First-principles data

Q: What does PBEsol give for hexagonal MoRe<sub>3</sub> [P6<sub>3</sub>/mmc, No. 194]?
A: The density of states within about 0.2 eV of the Fermi level is 1.040 states/eV per atom and the energy relative to the Pmm2 structure is -1.82 meV/atom.

Q: What does PBE give for monoclinic Pb<sub>2</sub>Se<sub>6</sub>SnZr [Cm, No. 8] (sheared by +2.25% between the [100] and [010] axes)?
A: The hole mass (harmonic mean over directions) is 1.162 m_e.